## NaBiSn₂O₆ (space group C2/m)
DFT (PBEsol) results
formation energy: -1.46 eV/atom

## Cs₂InBiBr₆ (space group Fm3̄m)
hybrid DFT (HSE06) results
ρ_calc: 4.205 g cm⁻³
mean nearest-neighbour distance: 3.153 angstrom
cell length a: 11.91 angstrom
mean distance between the indium site and the 6 closest atoms: 3.095 angstrom

## Cd₇ZnS₆Se₂ (space group P3m1)
SevenNet-0 (machine-learned potential) results
formation energy: -0.65 eV/atom

## C₂₈H₃₀O₂S₂ (space group P1̄), at 3 GPa
SCC-DFTB+LJ (tight binding) results
remark: doubtful
reciprocal of the direction-averaged inverse hole effective mass: 3.750 m0

## PbIn₂SnO₆ (space group R3̄)
DFT (r2SCAN) results
remark: doubtful: two programs disagree under PBEsol
cell parameter along the c axis: 17.72 angstrom

## Ru₃CoNi₄ (space group P4/mmm)
SCAN results
remark: doubtful: it includes the strain energy of another functional's geometry
formation energy: 0.17 eV/atom

## BaLaFeHfO6 (space group I-4)
vdW-DF2 results
remark: not the ground state
largest single-site spin moment (m_max): 3.945 μ_B

## rhombohedral AgBiSe₂ (space group R3̄m), at 3 GPa
MN12-L results
median photon energy of the optical transitions: 2.669 eV

## Mg₂CdHg₂Te₅ (space group C222)
hybrid DFT (HSE06) results
cell length a: 6.541 angstrom
length of lattice vector b: 32.45 angstrom
cell parameter along the c axis: 6.538 angstrom
ρ_calc: 5.745 g cm⁻³
mean nearest-neighbour distance: 2.815 angstrom

## V₄N (space group Pm3̄m)
LDA (VWN) results
N(E) within ~0.2 eV of E_F: 1.276 states/eV per atom

## FeNiAl₂ (space group P4/mmm)
DFT (PBEsol) results
remark: without LO-TO splitting
maximum zone-center phonon frequency (no LO-TO splitting): 393 1/cm

## PtPd2NiGe4 (space group Pm)
DFT (PBEsol) results
N(E) within ~0.2 eV of E_F: 0.287 states/eV per atom

## SiGe (space group Pmma)
hybrid DFT (HSE06) results
calculated E_gap: 0.95 eV
measured: Si0.5Ge0.5 (alloy, amorphous): optical gap = 1.45 eV (film, hydrogenated a-Si,Ge:H, about 50 at.% Ge, glow discharge, Tauc plot)

## C₂₆H₁₆O₂ (space group P2/c)
r2SCAN+D4 results
average volume per atom: 9.4 Å^3/atom

## Ba₂MgMnO₆ (space group Fm3̄m)
CHGNet 0.3.0 (machine-learned potential) results
average volume per atom: 13.5 Å^3/atom

## Hf₂TiN (space group Cmmm)
optB88-vdW results
formation energy: -1.01 eV/atom

## Ru₃Ge (space group P6₃/mmc)
MACE-MPA-0 (machine-learned potential) results
modulus of rigidity (Hill average): 58.97 GPa
Young's modulus (Voigt–Reuss–Hill average): 165.0 GPa
elastic tensor component C11: 363.9 GPa
elastic tensor component C12: 233.3 GPa
elastic tensor component C13: 212.3 GPa
elastic tensor component C33: 417.1 GPa

## L12 MnPt3 (space group Pm-3m), spins parallel
DFT (r2SCAN) results
largest single-site spin moment (m_max): 4.120 μ_B
measured: MnPt3 (Cu3Au type, Pm-3m): ordered moment = 3.6 μB (for Mn, 77 K, atomically ordered)

## In₂SnBr₂I₄ (space group C2/m)
hybrid DFT (HSE06) results
calculated direct band gap: 1.383 eV
reciprocal of the direction-averaged inverse hole effective mass: 1.326 m0

## CmSi2 (space group I41/amd)
DFT (r2SCAN) results
wavenumber of the lowest-lying optical phonon at the Brillouin zone centre (negative if imaginary): 78.78 1/cm

## Cs2TeO3 (space group P321)
HSEsol results
calculated direct band gap: 4.773 eV

## TiB₂ (space group P6/mmm), fixed CrB₂ cell
WC results
calculated E_gap: 0.00 eV
measured: unstrained TiB2 (P6/mmm): band gap = 0 eV (a metal, no gap)

## Y₂Zr₂Se₇ (space group C2/m)
MACE-MPA-0 (machine-learned potential) results
bulk elastic modulus: 32 GPa

## ZrMnO₄ (space group P2₁/c), at 1.5 GPa
PET-OMat-S (machine-learned potential) results
average volume per atom: 11.3 Å^3/atom